Computed values

triclinic Te7Se2 (space group P1) | DFT (PBE) | hole effective mass (harmonic mean over directions): 0.205 m0
triclinic SnMg4GeSi2N8 (space group P1) | GLLB-SC (remark: doubtful) | hole effective mass (harmonic mean over directions): 2.253 m0
Mg9ZnCd2O12 (space group C2/m) | vdW-DF | hole effective mass (harmonic mean over directions): 1.080 m0
Bi2SeS2 (space group Pm) | PBEsol+D3(BJ) | hole effective mass (harmonic mean over directions): 0.265 m0
orthorhombic TiHfSrBaO6 (space group Pmm2) | DFT (PBEsol) (remark: doubtful) | hole effective mass (harmonic mean over directions): 1.279 m0
monoclinic BiSbSeTe2 (space group P2/m) | r²SCAN+D3(BJ) | hole effective mass (harmonic mean over directions): 0.131 m0
orthorhombic Ga2Al2ZnCdO8 (space group Imm2) | DFT (PBEsol) (remark: doubtful) | hole effective mass (harmonic mean over directions): 1.000 m0
rhombohedral Ca3AsPO8 (space group R3m) | revTPSS (remark: doubtful) | hole effective mass (harmonic mean over directions): 2.397 m0
Zr3GeO8 (space group P2/m) | WC | hole effective mass (harmonic mean over directions): 1.924 m0
tetragonal ZrZnCu2S4 (space group I-42m) | DFT (PBE) (remark: doubtful) | hole effective mass (harmonic mean over directions): 2.355 m0
rutile TiO2 (space group P42/mnm) | r2SCAN meta-GGA | hole effective mass (harmonic mean over directions): 2.470 m0; vs lab value: TiO2 (anatase, I41/amd): hole mass = 0.8 m_e
GeBi2Te4 (space group R3m) | r²SCAN+rVV10 | hole effective mass (harmonic mean over directions): 0.647 m0
monoclinic MoW3S7Te (space group Cm) | PBE+D3(BJ) | hole effective mass (harmonic mean over directions): 0.764 m0
monoclinic BiSbS3 (space group C2/m), isolated sheet, thickness of 2 layers | PBE+D3(BJ) | hole effective mass (harmonic mean over directions): 0.798 m0
monoclinic ZnLi2SiGeO6 (space group P2) | DFT (PBE) | hole effective mass (harmonic mean over directions): 3.008 m0 | formation energy referenced to the P2 phases of Li2ZnGe2O6 and Li2ZnSi2O6: 6.202 meV per atom
rhombohedral Zn3Hg2S4Se (space group R3m) | DFT (PBE) | hole effective mass (harmonic mean over directions): 0.282 m0
monoclinic ZrHfS4 (space group P2/m), isolated sheet, thickness of 3 layers | vdW-DF-cx | hole effective mass (harmonic mean over directions): 0.253 m0
3R-MoS2 (space group R3m), sheet, 3 layers | PBE+D3(BJ) | hole effective mass (harmonic mean over directions): 0.754 m0
rhombohedral Al2PAs (space group R3m) | DFT-LDA | hole effective mass (harmonic mean over directions): 0.274 m0
hexagonal SrBaH3NO6 (space group P-6) | PBE+D3 (remark: doubtful) | hole effective mass (harmonic mean over directions): 3.930 m0
hexagonal LiNa3S4 (space group P-6m2) | DFT (PBEsol) | hole effective mass (harmonic mean over directions): 0.791 m0
monoclinic SnGe2O6 (space group C2) | DFT-LDA (remark: doubtful) | hole effective mass (harmonic mean over directions): 5.221 m0
trigonal MoZrTeO8 (space group P3m1) | DFT (PBE) (remark: doubtful) | hole effective mass (harmonic mean over directions): 4.579 m0
orthorhombic Al4GaInP6 (space group C222) | DFT (PBEsol) | hole effective mass (harmonic mean over directions): 0.294 m0 | polycrystalline shear modulus in the Voigt-Reuss-Hill approximation: 44.10 GPa | E_VRH: 112.4 GPa | highest zone-center phonon frequency of the computed cell: 436.6 cm^-1 | formation energy referenced to the I-4m2 phases of GaAl2P3 and InAl2P3: 0.713 meV per atom | polycrystalline Poisson's ratio ν (Hill average): 0.274